Simulation summary

formula & symmetry & case & theory & remark & isotropic ⁶⁷Zn hyperfine coupling a [MHz] & axial ⁶⁷Zn hyperfine coupling b (A∥ = a + 2b) [MHz] \\
\hline
wurtzite ZnO & P63mc & Cu on Zn's site next to S on O's site, charge +2, spin 1/2, about C1 symmetry, nucleus: Zn with 4 O at 1.91 to 2.03 Å and 1 Cu at 2.59 Å, 2.59 Å from the atom with the most spin & r2SCAN on HSE06 geometries & the isotropic part lacks core polarization & -7.12 & 1.03 \\
wurtzite AlN & P63mc & Mg on Al's site next to Zn on Al's site, charge -1, spin 1/2, about Cs symmetry, nucleus: Zn with 4 N at 1.97 to 2.11 Å, part of the defect, 2.11 Å from the atom with the most spin & r2SCAN on HSE06 geometries & the isotropic part lacks core polarization & -44.7 & 9.15 \\